Computed values

According to DFT (r2SCAN), Cu1 S1 Sb1 in Pmn21 has a density of 6.12 g/cm³, a decomposition energy (negative if stable) of 105 meV/atom, an E_coh of 3.27 eV atom⁻¹ and a total density of states (TDOS) at E_F of 0.35 per eV per atom. At the the Bethe-Salpeter equation (on r2SCAN's bands) level, Ce1 O8 P2 Sr1 in C2/m shows an E_b^BSE (lowest singlet exciton) of 1.204 eV, an energy of the lowest singlet exciton relative to the lowest triplet of 49.4 meV and a splitting between the lowest singlet and the first non-dark singlet of 210 meV. At the DD-RSH-CAM with spin-orbit coupling level, As2 Ba1 Ca2 O8 in R-3 shows a calculated E_g^dir − E_g (DD-RSH-CAM) of 0.06 eV. According to hybrid DFT (HSE06), B2 Hg1 O6 Sn1 in R-3 has an E_form of -1.81 eV atom⁻¹. At the r2SCAN+rVV10 level, RhTe in P63/mmc shows a bulk modulus of 141 GPa. According to DFT (r2SCAN), a (11-20) slab of Cd4 O5 Zn1 in R3m has a surface energy σ of 0.80 J/m^2. At the DFT (r2SCAN) level, Li3 Mg1 Zn1 in Cmcm shows a total magnetic moment per atom of 0.00 μ_B/atom. According to isotropic Eliashberg theory in r2SCAN, Nd2Zn2Ga3 in Cmcm has a r2SCAN-based critical temperature within the isotropic Migdal–Eliashberg formalism of 0.1 K. According to Boltzmann equation in r2SCAN+rVV10, In2 S4 Te1 in I4/m has a relative coherence contribution to the lattice thermal conductivity at room temperature (BTE, r2SCAN) of 3.00 %, a ratio of maximum to minimum directional lattice thermal conductivity at room temperature from the Boltzmann transport equation with the r2SCAN functional of 1.14, a worst-direction phonon thermal conductivity k_ph at room temperature (Boltzmann transport, r2SCAN) of 3.97 W m⁻¹ K⁻¹, a mean relative phonon linewidth at room temperature (BTE, r2SCAN) of 2.90 % and an average lattice thermal conductivity at room temperature (r2SCAN+rVV10) of 4.16 W m⁻¹ K⁻¹. At the r2SCANh level, chalcopyrite MgSnAs2 in I-42d (remark: without LO-TO splitting) shows a highest Γ-point phonon frequency of 292 1/cm. According to DFT (r2SCAN), a (211) slab of L12 NbRu3 in Pm-3m has a surface energy σ of 2.81 J/m^2. At the Ziman's formula (on r2SCAN's electron-phonon coupling, with PBEsol's spin-orbit correction) level, C1 Ta1 Ti3 in C2/m shows a phonon-limited TCR at room temperature (r2SCAN, including any SOC correction) of 0.381 % per K. At the DFT (r2SCAN) level, O6 Sc2 U1 in P-31m shows a bulk modulus of 186 GPa. According to hybrid DFT (HSE06), Al1 Cd1 Cu1 Te3 in C222 (temperature: 300) has a lattice thermal conductivity along the c axis at room temperature (BTE, HSE06) of 4.64 W m⁻¹ K⁻¹. At the DFT (r2SCAN) level, a (310) slab of antiperovskite Sc3TlC shows a surface energy σ of 1.91 J/m^2. According to Boltzmann equation in r2SCAN, with Sc's mass set to 114.8, C3 N6 Sc2 in R-3c (temperature: 300, mass of: Sc, mass: 114.8) has a relative coherence contribution to the lattice thermal conductivity at room temperature (BTE, r2SCAN, one element's mass changed) of 8.36 %, a four-phonon scattering fraction for heat-carrying modes at room temperature from the Boltzmann transport equation with r2SCAN and an altered atomic mass for one element of 35.7 %, a phonon mean free path at 50% cumulative lattice thermal conductivity at room temperature (BTE, r2SCAN, one element's mass changed) of 19.9 nm, a BTE-calculated LTC along the a axis at room temperature using r2SCAN with one element assigned a different mass of 3.57 W m⁻¹ K⁻¹, a b-axis lattice thermal conductivity at room temperature (BTE, r2SCAN) with the atomic mass of one element changed of 3.57 W m⁻¹ K⁻¹ and a lattice thermal conductivity along the c axis at room temperature (BTE, r2SCAN, one element's mass modified) of 6.03 W m⁻¹ K⁻¹. According to r2SCAN+rVV10, a (210) slab of Be3 Te4 Zn1 in P-43m has a surface energy σ of 0.68 J/m^2. According to DFT (r2SCAN), tetragonal spinel Mn2TiO4 has a bulk modulus of 157 GPa. At the r2SCAN+rVV10 level, Hf5 Sb3 Zn1 in P63/mcm shows a width of the photon-energy range with indefinite permittivity of 0.00 eV, a chroma √(a*² + b*²) of 5, a L* value of 78, an a* (CIE 1976 L*a*b*) of 1, a CIELAB yellow-blue coordinate b* of 5 and a smallest principal plasma frequency ħω_p of 2.68 eV. According to HSE06+D3, ErOI in P4/nmm has a cell volume per atom of 21.9 Å^3/atom. At the revTPSS level, V5Cr in Cmmm shows an E_form of -0.02 eV atom⁻¹. According to Boltzmann equation in r2SCAN, with Zr's mass set to 178.5, O8 Si1 Zr3 in P-43m (temperature: 300, mass of: Zr, mass: 178.5) has a relative coherence contribution to the lattice thermal conductivity at room temperature (BTE, r2SCAN, one element's mass changed) of 5.44 %, a four-phonon scattering fraction for heat-carrying modes at room temperature from the Boltzmann transport equation with r2SCAN and an altered atomic mass for one element of 8.2 %, a phonon mean free path at 50% cumulative lattice thermal conductivity at room temperature (BTE, r2SCAN, one element's mass changed) of 31.6 nm, a BTE-calculated LTC along the a axis at room temperature using r2SCAN with one element assigned a different mass of 7.23 W m⁻¹ K⁻¹, a b-axis lattice thermal conductivity at room temperature (BTE, r2SCAN) with the atomic mass of one element changed of 7.23 W m⁻¹ K⁻¹ and a lattice thermal conductivity along the c axis at room temperature (BTE, r2SCAN, one element's mass modified) of 7.23 W m⁻¹ K⁻¹. At the r2SCAN+rVV10 level, Al1 Mg1 Pd1 in Imma shows an a-axis plasma energy ħω_p of 5.02 eV, a b-axis plasma frequency of 4.31 eV, a c-axis plasma frequency of 6.52 eV and a largest principal value of the plasma frequency tensor of 6.52 eV. According to DFT (r2SCAN), a (11-1) slab of Ba3 Ca2 N6 Si2 in C2/c has an E_vac − E_VBM of 1.94 eV. At the DFT (r2SCAN) level, ilmenite-type ZnSnO3 shows a maximum over directions of the lattice thermal conductivity (LTC) at room temperature using r²SCAN with a dispersion correction of 7.61 W m⁻¹ K⁻¹. At the DFT (r2SCAN) level, the (112) surface of infinite-layer SrFeO2 in P4/mmm (remark: may be polar) shows a surface energy σ of 1.48 J/m^2. According to r2SCAN with independent particles and HSE06's gap, at 532 nm, Ba3 In2 O6 in I4/mmm (gap: HSE06, wavelength: 532, thickness: 500) has a n at 532 nm (for ħω < direct E_g) of 2.10 and a birefringence at 532 nm (if below the direct band gap) of 0.050. According to Meep, on PBEsol, Ti2GaN in P63/mmc (gap: HSE06, wavelength: 248, period: 100, width: 30, height: 150) has a wire-grid PER at 248 nm of 35.0 dB and a wire-grid polarizer transmittance at 248 nm of 46 %. At the r2SCAN with the coupling to phonons level, Sr2Pd7ZnP3 in I-4m2 shows a r2SCAN electronic specific heat coefficient γ, including any spin-orbit correction of 16.23 mJ/(mol K²). According to r2SCAN+rVV10, a (110) slab of chalcopyrite LiGaTe2 has an E_vac − E_VBM of 5.81 eV. According to DFT (r2SCAN), Al1 Cr3 Mn2 S8 in R-3m has an E_form of -1.14 eV atom⁻¹. At the Meep, on r2SCAN level, In1 N2 Zr4 in Cmcm shows a wire-grid polarization extinction ratio (PER) at 365 nm of 25.6 dB and a WGP transmittance T at λ = 365 nm of 65 %.